MgBeH2F2 in C2 by r2SCAN+D3(BJ)-ATM (remark: doubtful: it includes the strain energy of another functional's geometry) → energy of mixing from BeHF and MgHF in the I212121 structure -11.68 meV/atom